Simulation summary

* α-cristobalite SiO2(101) with 4.9 single silanols per nm², band of the rock of CH3 bonded to N (the 3rd highest in wavenumber of 3 such; 2 modes per cell) at the reacting site after the step O-H* + Mo(NtBu)2(NMe2)2 → O-Mo(NtBu)2(NMe2)* + HNMe2, 1.6 nm² cell: r2SCAN+rVV10 (remark: not checked against measurements; the product may have lower forms) infrared intensity (per cell, field normal to the surface) 88 km/mol
* β-Si3N4(0001) with 6.0 NH2/nm² and 6.0 NH/nm², band of the skeletal bend at C bonded to Mo and O (mixed with the skeletal bend at Mo bonded to five C and N; the higher in wavenumber of 2 such; 2 modes per cell) at the reacting site after the step Mo(CO)6 → Mo(CO)5* + CO, A_cell = 1.5 nm²: GGA-PBEsol (remark: not checked against measurements; the product may have lower forms) infrared intensity (per cell, field normal to the surface) 0.1 km/mol
* Si(100)-(2×1), with one NH2 and one H on each dimer, and every NH2 on the same side of the row, band of the antisymmetric N-H stretch of NH2 bonded to Si (4 modes per cell) at the reacting site before the step N-H* + HfCl4 → N-HfCl3* + HCl, 1.2 nm² cell: r2SCAN+rVV10 (remark: not checked against measurements; this method's intensities are noisy on Si and Ge, and weak ones by twofold or more) infrared intensity (per cell, field normal to the surface) 3.3 km/mol
* hydroxylated monoclinic HfO2(-111) with terminal and bridging OH densities of 2.3 and 2.3 nm⁻² respectively, band of the torsion of OH bonded to Hf (the lower in wavenumber of 2 such; one mode per cell) at the reacting site after the step O-H* + HfI4 → O-HfI3* + HI, A_cell = 1.3 nm²: r2SCAN+rVV10 (remark: not checked against measurements; the product may have lower forms; less sure, as it couples to atoms that were held) infrared intensity (per cell, field normal to the surface) 4.0 km/mol
* AlN(0001), with OH on three in four of the top Al atoms and H2O on the rest, band of the Al-O stretch of OH2 bonded to Al (mixed with the motion of the slab's own bonds; 2 modes per cell), 1.0 nm² cell: GGA-PBEsol (remark: not checked against measurements; the slab has an unscreened polarization field; rough, from few k-points) infrared intensity (per cell, summed over both in-plane directions) 32 km/mol
* hydroxylated α-Al2O3(0001) slab bearing 15.3 bridging OH per square nanometer of surface, band of the antisymmetric Hf-O stretch of O bonded to two Al and Hf (mixed with the skeletal bend at Al bonded to six O; one mode per cell) at the reacting site after the step O-H* + O-HfCl3* → (O)2HfCl2* + HCl (earlier: HfCl4 binds at O-H and loses Cl as HCl), A_cell = 1.4 nm²: rev-vdW-DF2 (remark: not checked against measurements; the product may have lower forms; less sure, as it couples to atoms that were held) infrared intensity (per cell, field normal to the surface) 21 km/mol